Simulation summary

Au<sub>2</sub>SrS<sub>4</sub> (I4<sub>1</sub>/a), 300 K
functional: DFT (r2SCAN)
cutoff frequency for 50% of the phonon heat transport: 34 cm^-1
cutoff frequency for 90% of the phonon heat transport: 67 cm^-1

ilmenite-type NiMnO3 (R-3), at 600 K
functional: r2SCAN+U
cutoff frequency for 50% of the phonon heat transport: 95 cm^-1
cutoff frequency for 90% of the phonon heat transport: 217 cm^-1

Cd3BeSe4 (P-43m), at 300 K
functional: r2SCAN+rVV10
cutoff frequency for 50% of the phonon heat transport: 36 cm^-1
cutoff frequency for 90% of the phonon heat transport: 73 cm^-1

Mg2OSe (Pmmn), at 600 K
functional: DFT (r2SCAN)
cutoff frequency for 50% of the phonon heat transport: 94 cm^-1
cutoff frequency for 90% of the phonon heat transport: 381 cm^-1

UNiBa<sub>2</sub>O<sub>6</sub> (Fm-3m), 300 K
functional: r2SCAN+U
cutoff frequency for 50% of the phonon heat transport: 72 cm^-1
cutoff frequency for 90% of the phonon heat transport: 293 cm^-1

dibarium silicide (Pnma), 300 K
functional: DFT (r2SCAN)
cutoff frequency for 50% of the phonon heat transport: 30 cm^-1
cutoff frequency for 90% of the phonon heat transport: 86 cm^-1

BiSc3S6 (P21/m), at 300 K
functional: DFT (r2SCAN)
cutoff frequency for 50% of the phonon heat transport: 80 cm^-1
cutoff frequency for 90% of the phonon heat transport: 212 cm^-1

Ag2GaSbS4 (Pmn21), at 300 K
functional: DFT (r2SCAN)
cutoff frequency for 50% of the phonon heat transport: 24 cm^-1
cutoff frequency for 90% of the phonon heat transport: 83 cm^-1